Ga2O3 with an amorphous structure, O atom (of a hydroxyl; neighbours Ga at 1.96 Å (which has 4 O), Ga at 2.15 Å (6 O), Ga at 2.25 Å (5 O); H at 0.979 Å; 0.98 Å from the defect) at interstitial H (charge +1; as a hydroxyl; nearest metals Ga at 2.5 Å, Ga at 2.7 Å, Ga at 2.8 Å, Ga at 2.8 Å and Ga at 2.8 Å) by HSE06 ΔSCF on r2SCAN geometries (remark: a learned potential made the glass; without the cell's charged background, about 0.2 eV higher per unit of positive charge) → O 1s core-level binding energy shift relative to the O average in the defect-free film 1.75 eV
4H-SiC(0001) with 1 ML of H (one atop each surface Si), reaction Si-H* + RuCp2 → Si-Ru(C5H5)* + CpH (RuCp2 = bis(cyclopentadienyl)ruthenium), surface cell area 0.98 nm², p = 10 Pa by transition-state theory on rev-vdW-DF2//r2SCAN+rVV10 (remark: this method missed its lab check on sticking probabilities; a higher saddle may lie on the way; on the hexagonally stacked one of this polytype's two terraces) → log10 of the net turnover frequency in s⁻¹ at 150 °C, neglecting competing reactions -30.9, log10 of the net turnover frequency in s⁻¹ at 250 °C, neglecting competing reactions -24.9, log10 of the net turnover frequency in s⁻¹ at 350 °C, neglecting competing reactions -20.7, log10 of the net turnover frequency in s⁻¹ at 450 °C, neglecting competing reactions -17.7
beryllium–chromium neutral-atom pair in isolation, pair energy minus the sum of the isolated-atom energies, lowest state found by scalar-relativistic ωB97M-V (remark: not checked against measurements) → interaction potential at an internuclear distance of 2.2 Å -0.414 eV
the reaction NH2* → NH* + H* on Si-terminated C49-TiSi2(021) (axes a < c < b) by r2SCAN+rVV10//rev-vdW-DF2 (remark: the same calculation in rev-vdW-DF2 missed its lab check) → transition-state energy relative to the adsorbed reactant 1.31 eV
rock-salt MgO, scandium on the magnesium site, charge state +1, free-carrier scattering neglected, defect concentration 1 × 10²⁰ cm⁻³ by r2SCAN + T-matrix and Boltzmann transport (remark: this method missed its lab check on dopants that give free carriers; the defect's scattering is probably a little low) → lattice thermal conductivity at 300 K with a boundary scattering length of 20 nm 18.0 W/(m·K), lattice thermal conductivity at 300 K with a boundary scattering length of 100 nm 29.3 W/(m·K), lattice thermal conductivity at 300 K with a boundary scattering length of 1000 nm 39.9 W/(m·K)
bare α-Al2O3(0001) slab, band of the antisymmetric C-H stretch of CH3 bonded to N (one mode per cell) at the reacting site after the step SiMe3(NMe2) → SiMe3* + NMe2*, 1.4 nm² per periodic cell by rev-vdW-DF2 (remark: the product may have lower forms) → mean length of the bonds involved in the stretch 1.104 Å
Si dangling bond with two Si back bonds and one O back bond near the Si(001)/Al2O3 interface after H addition, 0.6 Å into the silicon from its upper (001) interface with Al2O3 (interface 1) by HSE06 (remark: one site in one model; shallow levels aren't counted; a lower structure may be missing) → most stable charge state over the full Si bandgap 0.00 e
AlN(10-10), with one NH2 on each top Al and one H on each top N, after adsorbing 8.6 HF per nm², reaction HF(g) → HF(surface, split or whole), 0.93 nm² slab cell by RPBE//r2SCAN+rVV10 (remark: not checked against measurements; a rebuilt layer, which a real surface needn't reach) → mean differential reaction energy over the range from zero to this coverage -1.42 eV, mean reaction energy between 6.5 nm⁻² and this coverage -1.74 eV